First-principles data

## NiTeO₄ [P2₁/c], temperature: 750
r2SCAN meta-GGA results
remark: without scattering by spins
LTC in the direction of easiest heat flow at 750 K from the phonon Boltzmann equation at the r2SCAN level: 8.96 W/m-K
Tr(κL)/3 of the isotopically pure material at 750 K (BTE, r2SCAN functional): 6.90 W/m-K
κL along a at 750 K (BTE, r2SCAN): 5.71 W/m-K
κ_lat,b (750 K, BTE, r2SCAN): 5.88 W/m-K
phonon thermal conductivity along the c axis at 750 K from r2SCAN Boltzmann transport calculations: 8.29 W/m-K